Formula & Case & Functional & Remark & Saturation coverage θ_sat (filled until no sites remain or further molecules gain over 0.6 eV less than the first) [molecules per nm²] \\
\hline
methylated amorphous SiO₂ with 2.8 Si-CH₃/nm² and 1.4 OH/nm² (model of SiOCH) & inhibitor layer of benzoic acid (bound by PhCOOH + OH* → C7H5O2* + H2O), 1.45 nm² cell & rev-vdW-DF2//r²SCAN+rVV10 & r2SCAN+rVV10 missed its lab check on layers' densities and losses; another form might fill its gaps; one patch of a glass that a learned potential made; the slab may have a lower form; this layer may not form & 0.7 \\